Na₂AgSb (No. 63); Slack's formula on r2SCAN's elastic constants; κ_L (Slack, 300 K) 2.5 W m-1 K-1